DFT results

| Compound | System | Method | Remark | Result |
|---|---|---|---|---|
| bare β-Si3N4(0001) | F atom (bonded to C; F-C 1.30 Å; one of 2 alike) of intact adsorbed hexafluorobutadiene, coverage 0.67 per nm² | PBEsol ΔSCF on r2SCAN+rVV10 geometries | not checked against measurements; the surface is metastable, as it has a lower form; at best metastable, as a reacted form is lower; less sure, as electrons probably drifted into a level that the hole pulls down | core-level F 1s binding-energy shift (relative to F bonded to C in gaseous C4F6, F-C 1.31 Å) 0.16 eV |
| Pd(111) (clean surface) | Cl atom (in Cl3Si; bonded to Si; one of 2 alike) of reacted SiCl4 (split into Cl3Si (on Pd) and Cl (on Pd)), coverage 0.95 per nm² | r2SCAN ΔSCF on r2SCAN+rVV10 geometries | not checked against measurements; other products may be lower | core-level Cl 2p3/2 binding-energy shift (relative to Cl bonded to Si in gaseous SiCl4, after adding the adsorbate-free surface's work function) -3.15 eV; initial-state part of the Cl 2p3/2 shift (relative to Cl bonded to Si in gaseous SiCl4, after adding the adsorbate-free surface's work function) -0.45 eV; final-state (screening) part of the Cl 2p3/2 shift (relative to Cl bonded to Si in gaseous SiCl4, after adding the adsorbate-free surface's work function) -2.70 eV |